r2SCAN+rVV10 run on Ge3S4Se2 (space group P3m1, No. 156) finished: mean atomic volume = 20.9 Å³ per atom
MACE-MPA-0 (machine-learned potential) run on LuAuOSe (space group Cmme, No. 67) finished: mean atomic volume = 18.4 Å³ per atom
LAK run on WC-type ruthenium monoboride, +1.2% biaxial strain in the (11-20) plane finished: mean atomic volume = 10.5 Å³ per atom
PET-OMat-S (machine-learned potential) run on In2Al2N3Sb (space group Pm, No. 6) finished: mean atomic volume = 17.0 Å³ per atom
PET-MAD-S 1.6 (machine-learned potential) run on La3Hf2ScGa6 (space group Cmmm, No. 65) finished: mean atomic volume = 22.2 Å³ per atom
PET-OMAD-S (machine-learned potential) run on BaSr3Mg2As2P2 (space group Cm, No. 8) finished: mean atomic volume = 28.1 Å³ per atom
DFT-LDA run on Rb5NaO2Te (space group P4/mmm, No. 123) finished: mean atomic volume = 32.8 Å³ per atom
HSE06 hybrid DFT run on AcRhH6 (space group R-3m, No. 166), -2% biaxial strain in the (0001) plane finished: mean atomic volume = 9.7 Å³ per atom
HSE06 hybrid DFT run on SrLaAg2Sn2 (space group P-3m1, No. 164) finished: mean atomic volume = 28.0 Å³ per atom
r2SCAN meta-GGA run on Ba3CdN2O (space group P4/mmm, No. 123) finished: mean atomic volume = 23.2 Å³ per atom
HISS run on MgScSn2 (space group P4/mmm) finished: mean atomic volume = 22.6 Å³ per atom
r2SCAN meta-GGA run on AuAgPb4 (space group P4/mmm, No. 123) finished: mean atomic volume = 28.2 Å³ per atom
DFT-LDA run on Pb2ZnSSe2 (space group Imm2, No. 44) finished: mean atomic volume = 23.2 Å³ per atom
DFT (PBEsol) run on InGa4PAs4 (space group Cm, No. 8) finished: mean atomic volume = 23.1 Å³ per atom
PET-MAD-S 1.6 (machine-learned potential) run on MgHg2SSe2 (space group Immm, No. 71) finished: mean atomic volume = 22.2 Å³ per atom
HSEsol run on InAl4N2As3 (space group R3m, No. 160) finished: mean atomic volume = 18.1 Å³ per atom